First-principles data

formula; space group; system; functional; remark; result; observed
PtFe8Ti3; #156; neutral Ti on the Fe site (site 2 of 4), supercell of 36 atoms; DFT (PBEsol); -; "D(E) averaged from about 0.4 eV below to about 0.4 eV above EF 1.173 states/eV per atom; near-EF spin polarization -11.31 %; total magnetization of the cell 21.85 μ_B; max. atomic spin moment ms 1.351 μ_B"; -
NbTi2C; #12; -; HSE06 hybrid DFT; doubtful: it includes the strain energy of another functional's geometry; formation energy per atom -0.51 eV atom⁻¹; -
La8As3Se5; #166; I replacing Se (site 1 of 3), substitution level 1/10; r2SCAN meta-GGA; -; "a-axis length 8.708 Å; lattice parameter c 21.43 Å; mean dopant–neighbour distance over the 6 closest atoms 3.247 Å; change in average atomic volume 1.124 %"; -
LaNa2O6I; #148; Gd replacing La, substitution level 1/7; r2SCAN meta-GGA; -; "total magnetization of the cell 7 μ_B; max. atomic spin moment ms 6.742 μ_B"; -
V3Ag2S6Te; #189; -; DFT-LDA; doubtful: it includes the strain energy of another functional's geometry; formation energy per atom -0.93 eV atom⁻¹; -
TiHf3S7Se; #8; Ta replacing Hf (next to 4 S and 2 Se), substitution level 1/9; r2SCAN+D3(BJ); -; "a-axis length 13.32 Å; lattice parameter b 3.571 Å; lattice parameter c 12.36 Å; mean dopant–neighbour distance over the 6 closest atoms 2.500 Å; change in average atomic volume -1.287 %"; -
Pt2MoSi2Ge; -; (010) film, film thickness ~9 Å, plane indexed on the ordered lattice, Sn replacing the outermost Si atoms; HSE06 hybrid DFT; -; D(E) averaged from about 0.2 eV below to about 0.2 eV above EF 0.662 states/eV per atom; -
AuPdPt4 (110) surface; #123; t_film = 7.9 Å; r2SCAN meta-GGA; -; surface energy σ 1.85 J/m^2; -
Ni9PtMn2 (0001) surface; #164; t_film = 6.1 Å; PBEsol+DMFT; -; computed energy band gap 0.00 eV; -
Rh2IrTa3 (101) surface; #123; t_film = 5.5 Å; HSE06 hybrid DFT; -; computed energy band gap 0.00 eV; -
D022 Pd3Nb; -; Cr replacing Pd (site 2 of 2), substitution level 1/27; r2SCAN meta-GGA; -; substitution energy E_sub 1.08 eV; -
La4CSe3; #13; -; HSE06 hybrid DFT; -; computed energy band gap 0.00 eV; -
WV4 (10-11) surface; #166; t_film = 10.6 Å; DFT (PBEsol); -; D(E) averaged from about 0.2 eV below to about 0.2 eV above EF 1.298 states/eV per atom; -
NiSrSi2; #166; -; DFT (PBEsol); -; volume per atom 18.5 Å³/atom; -
Zn2HgS2Se (11-20) surface; #156; t_film = 9.9 Å; HISS+SOC; doubtful: it includes the strain energy of another functional's geometry; surface energy σ 0.35 J/m^2; -
CuAu4 (110) surface; #139; t_film = 8.1 Å; PET-MAD-S 1.6 (machine-learned potential); -; surface energy σ 1.16 J/m^2; Cu0.2Au0.8 (alloy): mean surface energy 1.14 J/m² (1123 K)